formula, space group, theory, remark, net magnetization [μB/atom]
RuTeSe, Pmn21, r2SCAN, -, 0.00
orthorhombic TiTaAuB, #63, r2SCAN, -, 0.00
cubic Ca3PbS4, #217, r2SCAN, -, 0.00
USi3, Pm-3m, PBEsol, -, 0.00
trigonal Sc7As3S6, #162, r2SCAN, -, 0.00
orthorhombic Mg3BeGa5, #62, r2SCAN, -, 0.00
tetragonal LiNd2I3, #139, r2SCAN, 4f moments left out, 0.00
clinoenstatite (MgSiO3), #14, r2SCAN, -, 0.00